First-principles data

1. RuCp2 adsorbed on α-cristobalite SiO2(101) with 4.9 single silanols per nm², not dissociated, surface concentration 0.61E14 cm-2: r2SCAN+rVV10 deformation energy of the surface 0.15 eV, adsorbate preparation energy 0.03 eV, adsorbate-slab interaction energy, excluding deformation energies -0.99 eV, non-local van der Waals contribution to the adsorption energy -0.42 eV